Compound; Symmetry; Case; Functional; Remark; Result
SrPbFeNbO6; F-43m; -; DFT (PBEsol); not the ground state; volume 12 Å³ per atom
Zn3TeS2; I2_12_12_1; -; DFT (r2SCAN); -; "density 5.300 g/cm³; mean distance to the nearest neighbour 2.434 Å; lattice constant a 4.000 Å; lattice constant b 6.723 Å; lattice constant c 18.07 Å; mean distance from the Zn site to its first shell of neighbours 2.476 Å"
TaAu2Cu; P4/mmm; -; DFT (PBEsol); -; "density of states within about 0.2 eV of the Fermi level 0.496 states/eV per atom; mean Fermi velocity 6.801 10⁵ m/s; shear modulus (Hill average) 55.35 GPa; Young's modulus (Hill average) 151.4 GPa; elastic constant C11 241.3 GPa; elastic constant C12 153.8 GPa"
YSc5WO12; P1; -; hybrid DFT (HSE06); -; "highest zone-centre vibration of the computed cell 853.5 cm⁻¹; energy of mixing from Sc6WO12 and Y6WO12 in the R-3 structure 7.222 meV/atom"
Mg2Cd4SeTe5; P3m1; -; GAM; doubtful; "mean electronic relative permittivity 8.012; long-wavelength refractive index (mean over directions) 2.831"
ordered Cd0.2Zn0.8S0.8Te0.2; R3m; -; MACE-MPA-0 (machine-learned potential); -; formation energy -0.7 eV per atom
defect chalcopyrite CdAl2Te4; I-4; -; PET-OMAD-S (machine-learned potential); -; "elastic constant C44 26.53 GPa; Poisson's ratio (Hill average) 0.244; longitudinal speed of sound in a polycrystal 3.224 km/s; transverse speed of sound in a polycrystal 1.875 km/s; elastic Debye temperature 195.9 K"
Zr4Al5B3; P-6m2; -; TM; -; density of states within about 0.4 eV of the Fermi level 0.173 states/eV per atom
MgTaAu2; I4/mmm; -; r2SCAN+SOC; -; volume 17 Å³ per atom
Mn2Co3Al; Cmmm; -; BEEF-vdW; -; volume 12 Å³ per atom
VPdSi2; P4/mmm; -; SG4; without LO-TO splitting; highest zone-center phonon frequency 351 cm⁻¹
ordered In0.5Al0.5P0.25Sb0.75; R3m; -; hybrid DFT (HSE06); doubtful: it includes the strain energy of another functional's geometry; formation energy -0.2 eV per atom
MgTlO6I; P312; at 12 GPa; DFT (r2SCAN); -; volume 11 Å³ per atom
ordered Mg0.4Cd0.6S0.4Se0.6; R3m; -; HISS; -; calculated band gap 2.4 eV
Sc3MnIn2; P4/mmm; -; DFT (r2SCAN); -; net magnetic moment 0.4 μB per atom
CsRb2MgBr5; Immm; -; mBEEF; -; mean electron effective mass 0.42 electron masses
EuIn2O4I; P4/mmm; -; hybrid DFT (HSE06); -; lowest optical phonon at the zone centre (negative if imaginary) -63.39 cm⁻¹
ScCuSn; P6_3mc; using the ScPtSn cell parameters; DFT (r2SCAN); doubtful; "resistivity from phonons at 300 K (in the basal plane) 18.71 μΩ cm; resistivity from phonons at 300 K (along c) 52.92 μΩ cm; electron-phonon coupling constant λ 0.070; electrons' mean free path at 300 K 27.94 nm"
HfAuAl; P63/mmc; -; r2SCAN-L; -; density of states within about 0.2 eV of the Fermi level 0.761 states/eV per atom
Al6N2P2SbAs; P1; -; DFT (PBEsol); -; bulk modulus 94 GPa
BiGaO3; Cm; -; MS2; -; hole mass (harmonic mean over directions) 1.076 m_e
Ag2HgGeS3Te; Cm; -; optPBE-vdW; -; volume 26 Å³ per atom
K6OTe2; Fm-3m; -; DFT (r2SCAN); -; lowest optical phonon at the zone centre (negative if imaginary) 39.23 cm⁻¹
KNa2ZnH5; Immm; -; r2SCAN+D4; -; formation energy -0.2 eV per atom